At the GGA-PBEsol level, a neutral missing F atom (v_F) (5-fold site) in β1-UK2F6 (27-atom cell) shows a total spin moment per cell of 7 Bohr magnetons and a largest local magnetic moment (spin contribution) of 1.906 Bohr magnetons.
At the r2SCAN+rVV10 level, Cr-site Bi (Bi_Cr) in 2H-CrS2 (1 in 8) (remark: doubtful: the moment doesn't fit the electron count, so bands are partly filled on this k-mesh) shows a total spin moment per cell of 13.8 Bohr magnetons and a largest local magnetic moment (spin contribution) of 2.415 Bohr magnetons.
At the r²SCAN level, a neutral N vacancy (site 6 of 8) in Sc2In3Ga3N8 in Cm (32-atom cell) (remark: doubtful) shows a total spin moment per cell of 0.125 Bohr magnetons and a largest local magnetic moment (spin contribution) of 0.010 Bohr magnetons.
At the r²SCAN level, a neutral H interstitial defect (H_i) in tetragonal MgK2Cl2I2 in I4/mmm (35-atom cell) shows a total spin moment per cell of 1 Bohr magnetons.
According to r2SCAN+D3(BJ)-ATM, Ba-site Y (Y_Ba) in monoclinic V2Ba2O7 in C2/m (25% Y) has a total spin moment per cell of 1 Bohr magnetons and a largest local magnetic moment (spin contribution) of 0.232 Bohr magnetons.
According to HSE, S substituting for Cl in a sheet of CaZnAsCl (1 in 8) (remark: doubtful) has a total spin moment per cell of 0.000 Bohr magnetons and a largest local magnetic moment (spin contribution) of 0.000 Bohr magnetons.
According to r2SCAN+rVV10, Fe substituting for Cu in Cu2ZnSnSe4 in I-42m (1 in 10) has a total spin moment per cell of 3.088 Bohr magnetons and a largest local magnetic moment (spin contribution) of 3.024 Bohr magnetons.
According to r²SCAN, Cr-site Mo (Mo_Cr) in monoclinic CrPO5 in Cc (1 in 4) has a total spin moment per cell of 4 Bohr magnetons and a largest local magnetic moment (spin contribution) of 1.606 Bohr magnetons.